| formula | space group | method | remark | formation energy per atom [eV atom⁻¹] |
|---|---|---|---|---|
| Al2B6N5P3 | P3m1, trigonal | DFT-r2SCAN | - | -0.6 |
| Zn2Cd2SSe2Te | Amm2, orthorhombic | SCAN | doubtful: it includes the strain energy of another functional's geometry | -0.7 |
| strontium gold germanide SrAuGe3 | I4mm, tetragonal | optB88-vdW | - | -0.4 |
| ordered Sr0.25Ba0.75S | P4/mmm, tetragonal | DFT-r2SCAN | - | -2.4 |
| palladium zinc gallium phosphide Pd4ZnGaP | P4/mmm, tetragonal | PET-OMat-S (machine-learned potential) | - | -0.5 |
| strontium cadmium oxide SrCd5O6 | C2/m, monoclinic | WC | doubtful: it includes the strain energy of another functional's geometry | -1.4 |
| Ta3Mn3Ir3AlTl2 | Imm2 | SevenNet-0 (machine-learned potential) | - | -0.2 |
| Rb3K3OSe2 | Fmm2, orthorhombic | BEEF-vdW | - | -1.1 |
| Mo-Ni-Rh compound Mo2NiRh | Cmmm, orthorhombic | PET-OMat-S (machine-learned potential) | - | -0.1 |
| W-Pt-Ni compound WPt2Ni | I4/mmm, tetragonal | DFT-PBEsol | - | -0.3 |
| Hf3Pd3CuAu2In3 | Imm2 | DFT-PBEsol | - | -0.5 |
| strontium tin sulfide SrSnS3 | Pnma, orthorhombic | DFT-r2SCAN | - | -1.2 |
| Ti-Rh-Zn compound TiRh2Zn | Pmmm, orthorhombic | optB86b-vdW | - | -0.7 |
| In2GeS | I-42d | DFT (LDA) | - | -0.3 |
| ZrNi2Cu | I-4m2 | DFT-r2SCAN | - | -0.3 |
| CaSn4Se3S2 | Cm, monoclinic | PET-OMat-S (machine-learned potential) | - | -0.7 |